optB88-vdW gives Al6Co3NiRu2 (space group Pmmm) a density of states within about 0.4 eV of the Fermi level of 0.441 states/eV per atom.

HSE06 predicts that the neutral point defect Si_i in Ca2NiPt3Si4 (space group P-4m2) (30-atom host supercell) has a density of states within about 0.4 eV of the Fermi level of 0.310 states/eV per atom.

PBEsol predicts that ordered MnAl0.5Ga2.5 (space group C222) has a density of states within about 0.4 eV of the Fermi level of 0.442 states/eV per atom, a spin polarisation near the Fermi level of 28.93 %, a shear modulus (Hill average) of 46.43 GPa, a Young's modulus (Hill average) of 122.5 GPa, a highest zone-centre vibration of the computed cell of 329.7 cm⁻¹ and a largest spin moment on one atom of 2.050 μB.

r2SCAN+D3(BJ) predicts that the point defect Sn_Zr (next to 6 Te) in Se2Te4Zr3 (space group P-3m1) (substituted fraction x = 1/12) has a density of states within about 0.4 eV of the Fermi level of 0.257 states/eV per atom.